Computed values

Compound & Functional & Se-L bond length in the reactant (L = leaving ligand, bound through N) [Å] & Total WMBO to the leaving ligand & Relaxed force constant (1/compliance constant) of the scissile bond [N/m] & Bader charge of the leaving ligand in the reactant [e] & De to unrelaxed fragments [kJ mol⁻¹] \\
\hline
gas-phase reaction SeH(NEt2) → SeH + NEt2 & PBE0-D3(BJ) & 1.846 & 0.96 & 277 & -0.31 & 224 \\